First-principles data

the aqueous half-reaction [Mo(OH)3(H2O)3]⁺ + H⁺ + e⁻ ⇌ [Mo(OH)2(H2O)4]⁺
functional: PBE0-D3(BJ)/SMD//B3LYP-D4 with no outer waters
remark: the same calculation in ωB97M-V/SMD missed its lab check; the method's mean absolute error on like measurements is 0.38 V
standard redox potential (vs. SHE): -0.16 V

aqueous half-reaction [MoOF4(H2O)]⁻ + e⁻ ⇌ [MoF4(OH)2]²⁻
functional: ωB97M-V/C-PCM//B3LYP-D4 with no outer waters and a literature proton hydration energy
remark: the same calculation in ωB97M-V/SMD missed its lab check
standard redox potential (vs. SHE): -0.76 V

aqueous half-reaction [Sn(H2PO4)(OH)3(H2O)2] + 2 e⁻ ⇌ [Sn(HPO4)(OH)2]²⁻ + 3 H2O, ligand, in any protonation state: phosphate
functional: r2SCAN-D4/SMD//B3LYP-D4 with no outer waters and a literature proton hydration energy
remark: the same calculation in ωB97M-V/SMD missed its lab check; the method's mean absolute error on like measurements is 0.26 V
standard redox potential (vs. SHE): -0.15 V

the aqueous half-reaction [MoOF(OH)2(H2O)2] + H⁺ + e⁻ ⇌ [MoF(OH)3(H2O)2]
functional: PBE0-D3(BJ)/SMD//B3LYP-D4 with 12 explicit outer waters
remark: the method's mean absolute error on like measurements is 0.19 V
standard redox potential (vs. SHE): -0.36 V

the aqueous half-reaction [CrF2(H2O)4]⁺ + e⁻ ⇌ [CrF2(H2O)3] + H2O
functional: PBE0-D3(BJ)/SMD//B3LYP-D4 with no outer waters and a literature proton hydration energy
remark: the same calculation in ωB97M-V/SMD missed its lab check; the method's mean absolute error on like measurements is 0.38 V
standard redox potential (vs. SHE): -0.48 V

the aqueous half-reaction [RuF3(OH)2(H2O)]⁻ + e⁻ ⇌ [RuF3(OH)2(H2O)]²⁻
functional: ωB97M-V/C-PCM//B3LYP-D4 with no outer waters and a literature proton hydration energy
remark: the same calculation in ωB97M-V/SMD missed its lab check
standard redox potential (vs. SHE): -0.14 V

the aqueous half-reaction [Cu(CH2N5)(H2O)5]⁺ + e⁻ ⇌ [Cu(CH2N5)(H2O)] + 4 H2O, ligand, in any protonation state: 5-aminotetrazolate
functional: ωB97M-V/C-PCM//B3LYP-D4 with no outer waters and a literature proton hydration energy
remark: the same calculation in ωB97M-V/SMD missed its lab check
standard redox potential (vs. SHE): 0.78 V

1e⁻ reduction of aqueous [Co(OH)2(H2O)4]⁺
functional: ωB97M-V/C-PCM//B3LYP-D4 with no outer waters and a literature proton hydration energy
remark: the same calculation in ωB97M-V/SMD missed its lab check
standard redox potential (vs. SHE): 1.25 V

aqueous half-reaction [IrCl4(H2O)2] + e⁻ ⇌ [IrCl4(H2O)2]⁻
functional: PBE0-D3(BJ)/SMD//B3LYP-D4 with no outer waters and a literature proton hydration energy
remark: the same calculation in ωB97M-V/SMD missed its lab check; the method's mean absolute error on like measurements is 0.38 V
standard redox potential (vs. SHE): 1.24 V

aqueous half-reaction [RuO4] + e⁻ ⇌ [RuO4]⁻
functional: PBE0-D3(BJ)/SMD//B3LYP-D4 with no outer waters and a literature proton hydration energy
remark: the same calculation in ωB97M-V/SMD missed its lab check; the method's mean absolute error on like measurements is 0.38 V
standard redox potential (vs. SHE): 1.16 V

the aqueous half-reaction [VOF(OH)(H2O)3]⁺ + H⁺ + e⁻ ⇌ [VOF(H2O)4]⁺
functional: ωB97M-V/C-PCM//B3LYP-D4 with no outer waters
remark: the same calculation in ωB97M-V/SMD missed its lab check
standard redox potential (vs. SHE): 1.48 V

the aqueous half-reaction [Ir(NH3)3(H2O)3]⁴⁺ + e⁻ ⇌ [Ir(NH3)3(H2O)3]³⁺
functional: PBE0-D3(BJ)/SMD//B3LYP-D4 with 12 explicit outer waters
remark: the method's mean absolute error on like measurements is 0.19 V; a ligand is largely a radical, so the oxidation state is only formal
standard redox potential (vs. SHE): 3.34 V

aqueous half-reaction [IrCl5(H2O)]⁻ + e⁻ ⇌ [IrCl5(H2O)]²⁻
functional: PBE0-D3(BJ)/SMD//B3LYP-D4 with no outer waters and a literature proton hydration energy
remark: the same calculation in ωB97M-V/SMD missed its lab check; the method's mean absolute error on like measurements is 0.38 V
standard redox potential (vs. SHE): 0.79 V

aqueous half-reaction [Fe(CN)6]³⁻ + e⁻ ⇌ [Fe(CN)6]⁴⁻, ligand, in any protonation state: cyanide
functional: r2SCAN-D4/SMD//B3LYP-D4 with no outer waters and a literature proton hydration energy
remark: the same calculation in ωB97M-V/SMD missed its lab check; the method's mean absolute error on like measurements is 0.26 V; a species' energy may be somewhat high, as it was relaxed in another filling of its open shell
standard redox potential (vs. SHE): -0.02 V

aqueous half-reaction [RuO3(OH)(H2O)] + H⁺ + e⁻ ⇌ [RuO(OH)4]
functional: ωB97M-V/SMD//B3LYP-D4 with 12 explicit outer waters
remark: the method's mean absolute error on like measurements is 0.19 V; spin-contaminated; a structure keeps a stray imaginary mode
standard redox potential (vs. SHE): 1.82 V

aqueous half-reaction [Fe(NH2OH)(H2O)5]³⁺ + e⁻ ⇌ [Fe(NH2OH)(H2O)5]²⁺, ligand, in any protonation state: hydroxylamine
functional: PBE0-D3(BJ)/SMD//B3LYP-D4 with 12 explicit outer waters
remark: the method's mean absolute error on like measurements is 0.19 V
standard redox potential (vs. SHE): 0.85 V